Calculated properties

formula, space group, case, theory, calculated lowest direct band-gap energy E_dir [eV]
Ra2PdO3, Immm, "(001) surface, 20.2 Å film", r2SCAN+SOC, 0.687
InGa3AlSb5, "Cm, No. 8", -, r²SCAN, 0.494
K2CdGeSe4, -, "film, in (100) orientation,, about 8 Å thick (on the ordered crystal's own axes)", PBEsol, 1.596
TlInF3, "I4/mmm, No. 139", -, HSE06, 4.425